Calculated properties

Ce2NiF10·8H2O (P2_1/c, No. 14) | r2SCAN+U+rVV10 shifted to the HSE06 gap | theoretical absorption threshold measured from the band-gap energy: 0.19 eV | direct absorption onset at α = 10 μm⁻¹: 4.08 eV | linear absorption coefficient (direct transitions, 589 nm): 0.00 per μm | ideal solar cell efficiency η (thickness L = 0.5 μm, direct absorption): 10.8 %
Ti2NbZnN (P4/mmm) | r2SCAN meta-GGA | L* value: 79 | CIE 1976 a* coordinate: 1 | color parameter b*: 0.00 | C*_ab: 1
CrPd8Au2 (C2/m, No. 12) | r2SCAN meta-GGA | V/N: 15.3 Å³ per atom
K2Na2ThSe4 (C2/m, No. 12) | r2SCAN+rVV10 | m_h* along b: 1.0 m₀ | hole effective mass at 6° from the normal to the ab plane: 2.7 m₀ | m* of holes at 6° from the a-axis: 19 m₀
Y6Sb3TeSe2 (C2/m, No. 12) | r2SCAN+rVV10 | Y 4d electron count per atom (filled states): 2.1 | band center ε_4d − E_F of occupied Y states: -3.44 eV | Sb 5s electron count per atom (filled states): 1.5 | band center ε_5s − E_F of occupied Sb states: -9.98 eV | Sb 5p electron count per atom (filled states): 3.9 | band center ε_5p − E_F of occupied Sb states: -3.03 eV
LaNi2Ga3 (P6/mmm, No. 191) | r2SCAN meta-GGA | interband imaginary permittivity ε″ at 0.5 eV: 29 | interband imaginary permittivity ε″ at 0.75 eV: 17 | interband imaginary permittivity ε″ at 1 eV: 13 | interband imaginary permittivity ε″ at 1.25 eV: 13 | interband imaginary permittivity ε″ at 1.5 eV: 23 | interband imaginary permittivity ε″ at 2 eV: 15
CsHB2P2O9 (P2_1/c, No. 14) | r2SCAN meta-GGA | formation energy from the elements: -2.38 eV per atom
BaMgAl (I4/mmm, No. 139) | r2SCAN meta-GGA | mean Bader basin volume V_Bader of Ba: 34.7 Å^3 | mean Bader basin volume V_Bader of Mg: 11.6 Å^3 | mean Bader basin volume V_Bader of Al: 49.8 Å^3